Calculated properties

r2SCAN+rVV10 gives Ac3Pm2AsS3 (P3m1, no. 156) (element: F) an absolute value of the volume change per inserted fluorine atom of 1.8 Å^3.
r2SCAN+rVV10 gives ScAcSb (I4/mmm, no. 139) (element: F) an absolute value of the volume change per inserted fluorine atom of 4.0 Å^3.
r2SCAN predicts that Ir2Er6CaPo2 (Imm2, no. 44) (element: F) has an absolute value of the volume change per inserted fluorine atom of 2.4 Å^3.